Within DD-RSH-CAM, an Ir dopant on a Zn site (Ir_Zn) in zinc telluride (ZnTe) is found to have a closest iridium–tellurium distance, charge state -1 of 2.56 Å, an Ir dopant offset from the lattice site at q = -1 of 0.29 Å, a closest iridium–tellurium distance, charge state -2 of 2.54 Å and an Ir dopant offset from the lattice site at q = -2 of 0.19 Å.